First-principles data

formula  space group  theory  variation of reflectance R with polarisation at 1550 nm [points]
Ca5Au2  C2/c  r2SCAN+rVV10  2